## O-vacancy–H complex near the interface of HfO2 on SiO2 on Si(001) (model 2), interface 1 (upper Si(001) against SiO2) + 0.8 Å into a-SiO2
r2SCAN results
remark: one site in one model; the passivant doesn't stay bonded at the defect; its depth differs with its charge; not checked against measurements
E_bind(H) referenced to H interstitial 2.7 Å deep in a-SiO2, EF = (EV + EC)/2 of Si, positive for binding: -0.95 eV
energy gained by binding H, relative to interstitial H 2.7 Å into a-SiO2, for EF at the Si conduction-band edge: -0.95 eV

## F-43m AlSb host with silicon incorporated at 3.12% of the antimony lattice positions (5.4×10²⁰ cm⁻³), periodic impurity array (q = 0), undoped r2SCAN+rVV10 latt. params., w/o SOC
HSE06 on r2SCAN geometries results
remark: not checked against measurements
distance of EF below the VB edge: 0.177 eV
depth of the Fermi level below the CBM: 1.872 eV